At the RPBE//rev-vdW-DF2 level, *CHCCHCHCCH₂C + *O → *CCH₂CCHCHCC + *OH on Ir(100) shows a reaction barrier referenced to the separately adsorbed reactants of 1.43 eV.